Calculated properties

HoSbTe (No. 129) by DFT (PBE) (remark: 4f moments left out) → magnetic moment 0.00 μ_B/atom
Li2CuN (No. 191) by DFT (r2SCAN) → D_calc 3.54 g/cm³, energy relative to competing phases 35 meV per atom, cohesive energy 3.29 eV/atom
KCuFeS2 (I-4m2) by DFT (r2SCAN) → calculated minimum direct energy gap 0.58 eV
KTaSe3 (P21) by DFT (r2SCAN) → magnetic moment 0.00 μ_B/atom
LuYO2I2 (P4mm) by hybrid DFT (HSE06) → calculated band-gap energy 4.26 eV
Ba5Ti3O11 (No. 38) by DFT (r2SCAN) → atomic volume 14.8 Å³/atom
NaAs2O3Cl (No. 183) by r2SCAN+rVV10 → D_calc 3.33 g/cm³, cohesive energy 3.97 eV/atom
Na2ICl3 (No. 166) by hybrid DFT (HSE06) → calculated band-gap energy 2.38 eV